* a single Zr adatom at an A step (with a square microfacet) of Re(0001): transition-state theory on PBEsol with r2SCAN+rVV10's prefactor (remark: the same calculation in r2SCAN+rVV10 missed its lab check on barriers) hopping rate per path for step descent at 25 °C 0.088 s⁻¹, hopping rate per path for step descent at 100 °C 44 s⁻¹, hopping rate per path for step descent at 250 °C 52000 s⁻¹, hopping rate per path for step descent at 400 °C 2.6e+06 s⁻¹
* a single Bi adatom at a close-packed step of Nb(110): transition-state theory on PBEsol (remark: the same calculation in r2SCAN+rVV10 missed its lab check on barriers) hopping rate per path for step descent at 25 °C 4.5e-05 s⁻¹, hopping rate per path for step descent at 100 °C 0.092 s⁻¹, hopping rate per path for step descent at 250 °C 560 s⁻¹, hopping rate per path for step descent at 400 °C 69000 s⁻¹
* adsorbed Pt monomer at a type-B step (triangular microfacet) on Ru(0001): transition-state theory on PBEsol (remark: the same calculation in r2SCAN+rVV10 missed its lab check on barriers) hopping rate per path for step descent at 25 °C 36000 s⁻¹, hopping rate per path for step descent at 100 °C 1.2e+06 s⁻¹, hopping rate per path for step descent at 250 °C 6.3e+07 s⁻¹, hopping rate per path for step descent at 400 °C 5.7e+08 s⁻¹
* single adatom of Ir at a step of type A (square microfacet) on Ag(111): transition-state theory on PBEsol with r2SCAN+rVV10's prefactor (remark: the same calculation in r2SCAN+rVV10 missed its lab check on barriers; the adatom is metastable, as it's lower once it enters or rearranges the surface) hopping rate per path for step descent at 25 °C 4.2e-08 s⁻¹, hopping rate per path for step descent at 100 °C 0.00039 s⁻¹, hopping rate per path for step descent at 250 °C 13 s⁻¹, hopping rate per path for step descent at 400 °C 4200 s⁻¹
* single adatom of Mg at a step of type A (square microfacet) on Zn(0001): transition-state theory on RPBE with r2SCAN+rVV10's prefactor (remark: the same calculation in r2SCAN+rVV10 missed its lab check on barriers; only a scale, as the barrier is under 3 kT) hopping rate per path for step descent at 25 °C 4.4e+11 s⁻¹, hopping rate per path for step descent at 100 °C 5.6e+11 s⁻¹, hopping rate per path for step descent at 250 °C 7.3e+11 s⁻¹, hopping rate per path for step descent at 400 °C 8.5e+11 s⁻¹
* adsorbed Hf monomer at a type-B step (triangular microfacet) on Cu(111): transition-state theory on RPBE with r2SCAN+rVV10's prefactor (remark: the same calculation in r2SCAN+rVV10 missed its lab check on barriers; the adatom is metastable, as it's lower once it enters or rearranges the surface) hopping rate per path for step descent at 25 °C 5.3e-06 s⁻¹, hopping rate per path for step descent at 100 °C 0.016 s⁻¹, hopping rate per path for step descent at 250 °C 150 s⁻¹, hopping rate per path for step descent at 400 °C 24000 s⁻¹
* single adatom of In at a step of type A (square microfacet) on Os(0001): transition-state theory on PBEsol with r2SCAN+rVV10's prefactor (remark: the same calculation in r2SCAN+rVV10 missed its lab check on barriers; only a scale, as the barrier is under 3 kT) hopping rate per path for step descent at 25 °C 4.7e+11 s⁻¹, hopping rate per path for step descent at 100 °C 5e+11 s⁻¹, hopping rate per path for step descent at 250 °C 5.2e+11 s⁻¹, hopping rate per path for step descent at 400 °C 5.4e+11 s⁻¹
* single Sb adatom at a close-packed step of Pt(100): transition-state theory on RPBE with r2SCAN+rVV10's prefactor (remark: the same calculation in r2SCAN+rVV10 missed its lab check on barriers) hopping rate per path for step descent at 25 °C 6.1e-07 s⁻¹, hopping rate per path for step descent at 100 °C 0.0034 s⁻¹, hopping rate per path for step descent at 250 °C 62 s⁻¹, hopping rate per path for step descent at 400 °C 14000 s⁻¹
* single Zr adatom at a close-packed step of Ni(100): transition-state theory on r2SCAN+rVV10 with RPBE's prefactor (remark: this method missed its lab check on barriers; the adatom is metastable, as it's lower once it enters or rearranges the surface) hopping rate per path for step descent at 25 °C 1.6e-10 s⁻¹, hopping rate per path for step descent at 100 °C 4.4e-06 s⁻¹, hopping rate per path for step descent at 250 °C 0.50 s⁻¹, hopping rate per path for step descent at 400 °C 320 s⁻¹
* single Co adatom at a close-packed step of Rh(100): transition-state theory on PBEsol (remark: the same calculation in r2SCAN+rVV10 missed its lab check on barriers) hopping rate per path for step descent at 25 °C 2.3e-09 s⁻¹, hopping rate per path for step descent at 100 °C 4.2e-05 s⁻¹, hopping rate per path for step descent at 250 °C 3.0 s⁻¹, hopping rate per path for step descent at 400 °C 1500 s⁻¹
* single adatom of Au at a step of type A (square microfacet) on Ir(111): transition-state theory on r2SCAN+rVV10 (remark: this method missed its lab check on barriers; only a scale, as the barrier is under 3 kT) hopping rate per path for step descent at 100 °C 6.3e+10 s⁻¹, hopping rate per path for step descent at 250 °C 1.4e+11 s⁻¹, hopping rate per path for step descent at 400 °C 2.1e+11 s⁻¹